DFT results

The removal of one surface atom as SiO(g) on (2×1)-reconstructed Si0.5Ge0.5(100) surface with every dimer atom capped by a single Cl, after adsorbing 3.3 × 10¹⁴ O atoms/cm² (in-plane supercell area: 1.23 nm2) was studied in RPBE//r²SCAN+rVV10 (remark: not checked against measurements; a rebuilt layer, which a real surface needn't reach; an upper bound; one random arrangement of the alloy), where its minimum removal energy over the sites sampled, any ligands coming from the surface equals 3.14 eV. Within RPBE//r²SCAN+rVV10, the removal of one surface atom as SiF4(g) on α-SiO2(0001) (quartz, bare siloxane termination + 7.0 adsorbed HF per nm²) (in-plane supercell area: 1.44 nm2) (remark: not checked against measurements; a rebuilt layer, which a real surface needn't reach; an upper bound) is found to have a minimum removal energy over the sites sampled, any ligands coming from the surface of 1.33 eV. The removal of one surface atom as H2O(g) on hydroxyl-terminated m-HfO2 (-111), 2.3 terminal plus 2.3 bridging OH per nm², at a HF coverage of 0.8 per nm² (in-plane supercell area: 1.31 nm2) was studied in HSE06//r²SCAN+rVV10 (remark: not checked against measurements; an upper bound), where its minimum removal energy over the sites sampled, any ligands coming from the surface equals 1.18 eV. The removal of one surface atom as H2O(g) on initially clean α-Al2O3(0001) surface after adsorption of 15.3 HCl molecules per nm² (in-plane supercell area: 1.37 nm2) was studied in r²SCAN+rVV10 (remark: not checked against measurements; a rebuilt layer, which a real surface needn't reach; an upper bound), where its minimum removal energy over the sites sampled, any ligands coming from the surface equals 1.69 eV. The removal of one surface atom as CuCl(g) on Cl-covered Cu(110) at a coverage of 2.8 Cl atoms/nm², starting from the clean surface (in-plane supercell area: 0.72 nm2) was studied in rev-vdW-DF2//r²SCAN+rVV10 (remark: not checked against measurements; an upper bound), where its minimum removal energy over the sites sampled, any ligands coming from the surface equals 3.72 eV. Within RPBE//r²SCAN+rVV10, the removal of one surface atom as AlF(g) on F-covered Al(100) at a coverage of 25.1 F atoms/nm², starting from the clean surface (in-plane supercell area: 1.27 nm2) (remark: not checked against measurements; a rebuilt layer, which a real surface needn't reach; an upper bound) is found to have a minimum removal energy over the sites sampled, any ligands coming from the surface of 3.35 eV. Within RPBE//r²SCAN+rVV10, the removal of one surface atom as SiF2(g) on mixed H/F-terminated Si(110), made from the one-H-per-top-Si-atom surface by replacing 9.6 H per nm² with F (in-plane supercell area: 1.25 nm2) (remark: not checked against measurements; an upper bound) is found to have a minimum removal energy over the sites sampled, any ligands coming from the surface of 2.26 eV. The removal of one surface atom as NH3(g) on slab of GaN(0001) passivated with OH on ¾ of its uppermost Ga atoms and H2O on the remaining ¼, at an added HCl coverage of 3.8 per nm² (in-plane supercell area: 1.05 nm2) was studied in RPBE//r²SCAN+rVV10 (remark: not checked against measurements; a rebuilt layer, which a real surface needn't reach; an upper bound; the polar slab has an unscreened field; the starting surface has a lower form), where its minimum removal energy over the sites sampled, any ligands coming from the surface equals 1.27 eV. The removal of one surface atom as InF3(g) on hydroxyl-terminated bixbyite In2O3(111) (3.4 bridging OH nm⁻²) with an additional 4.5 HF nm⁻² adsorbed (in-plane supercell area: 1.78 nm2) was studied in RPBE//r²SCAN+rVV10 (remark: not checked against measurements; a rebuilt layer, which a real surface needn't reach; an upper bound), where its minimum removal energy over the sites sampled, any ligands coming from the surface equals 3.21 eV. Within rev-vdW-DF2//r²SCAN+rVV10, the removal of one surface atom as ZnF2(g) on rearranged form of fluorinated wurtzite ZnO(10-10), with F, after replacing 4.5 O per nm² by 2 F each (1.34 nm² cell) (remark: not checked against measurements; a rebuilt layer, which a real surface needn't reach; an upper bound) is found to have a minimum removal energy over the sites sampled, any ligands coming from the surface of 2.81 eV. Within r²SCAN+rVV10, the removal of one surface atom as TiF(g) on F-adsorbed TiN(100) (θ = 1.4 F/nm², initially adsorbate-free surface) (in-plane supercell area: 0.71 nm2) (remark: not checked against measurements; an upper bound) is found to have a minimum removal energy over the sites sampled, any ligands coming from the surface of 7.77 eV. Within rev-vdW-DF2//r²SCAN+rVV10, the removal of one surface atom as H2O(g) on rearranged form of fluorinated monoclinic ZrO2(-111), with F, after adsorbing 1.5 HF per nm² (1.33 nm² cell) (remark: not checked against measurements; an upper bound) is found to have a minimum removal energy over the sites sampled, any ligands coming from the surface of 1.85 eV. Within HSE06//r²SCAN+rVV10, the removal of one surface atom as LaCl3(g) on restructured hexagonal La2O3(0001) surface, hydroxylated with OH groups, onto which 6.7 HCl per nm² have been adsorbed (in-plane supercell area: 1.20 nm2) (remark: not checked against measurements; a rebuilt layer, which a real surface needn't reach; an upper bound) is found to have a minimum removal energy over the sites sampled, any ligands coming from the surface of 4.11 eV. Within r²SCAN+rVV10, the removal of one surface atom as NH3(g) on H-adsorbed AlN(10-10) (θ = 13.0 H/nm², initially adsorbate-free surface) (in-plane supercell area: 0.93 nm2) (remark: not checked against measurements; an upper bound) is found to have a minimum removal energy over the sites sampled, any ligands coming from the surface of 6.06 eV. Within r²SCAN+rVV10, the removal of one surface atom as MoO3(g) on structure obtained from a monolayer of MoS2 by exchanging 8.6 S/nm² for 2 O apiece (in-plane supercell area: 1.40 nm2) (remark: not checked against measurements; a rebuilt layer, which a real surface needn't reach; an upper bound) is found to have a minimum removal energy over the sites sampled, any ligands coming from the surface of 5.01 eV. The removal of one surface atom as SiF3(g) on 4H-SiC(0001), with one H on each top Si atom, after adsorbing 4.1 HF per nm² (in-plane supercell area: 0.98 nm2) was studied in RPBE//r²SCAN+rVV10 (remark: not checked against measurements; a rebuilt layer, which a real surface needn't reach; an upper bound; on the hexagonally stacked one of this polytype's two terraces), where its minimum removal energy over the sites sampled, any ligands coming from the surface equals 3.52 eV. The removal of one surface atom as Pd(g) on initially bare Pd(110), after adsorbing 9.3 Cl per nm² (0.86 nm² cell) was studied in RPBE//r²SCAN+rVV10 (remark: not checked against measurements; a rebuilt layer, which a real surface needn't reach; an upper bound; its electronic state is in doubt; r2SCAN+rVV10's magnetism here may be an artefact), where its minimum removal energy over the sites sampled, any ligands coming from the surface equals 3.22 eV. The removal of one surface atom as TiF4(g) on pristine rutile TiO2(110) after substitution of 2 F for each of 5.2 O/nm² (in-plane supercell area: 1.15 nm2) was studied in HSE06//r²SCAN+rVV10 (remark: not checked against measurements; an upper bound; sensitive to the slab's thickness), where its minimum removal energy over the sites sampled, any ligands coming from the surface equals 2.74 eV. Within rev-vdW-DF2//r²SCAN+rVV10, the removal of one surface atom as Mo(g) on N-covered Mo(110) at a coverage of 4.8 N atoms/nm², starting from the clean surface (in-plane supercell area: 0.84 nm2) (remark: not checked against measurements; an upper bound) is found to have a minimum removal energy over the sites sampled, any ligands coming from the surface of 7.32 eV. The removal of one surface atom as InH3(g) on initially bare InP(110), after adsorbing 2.7 H per nm² (1.47 nm² cell) was studied in HSE06//r²SCAN+rVV10 (remark: not checked against measurements; an upper bound), where its minimum removal energy over the sites sampled, any ligands coming from the surface equals 3.69 eV. Within HSE06//r²SCAN+rVV10, the removal of one surface atom as CO(g) on originally adsorbate-free diamond(100) with rows of non-buckled dimers in 2×1 order, with 4.0 O nm⁻² added by adsorption (in-plane supercell area: 1.01 nm2) (remark: not checked against measurements; a rebuilt layer, which a real surface needn't reach; an upper bound; r2SCAN+rVV10's magnetism here may be an artefact) is found to have a minimum removal energy over the sites sampled, any ligands coming from the surface of 2.32 eV. Within rev-vdW-DF2//r²SCAN+rVV10, the removal of one surface atom as AlO(g) on O-adsorbed NiAl(110) (θ = 4.3 O/nm², initially adsorbate-free surface) (in-plane supercell area: 0.92 nm2) (remark: not checked against measurements; an upper bound) is found to have a minimum removal energy over the sites sampled, any ligands coming from the surface of 6.77 eV. The removal of one surface atom as RuF3(g) on Ru(0001) slab with a (2×2) O_hcp adlayer at ¼ ML and 11.9 added F adatoms per nm² (in-plane supercell area: 1.01 nm2) was studied in r²SCAN+rVV10 (remark: not checked against measurements; a rebuilt layer, which a real surface needn't reach; an upper bound), where its minimum removal energy over the sites sampled, any ligands coming from the surface equals 4.21 eV.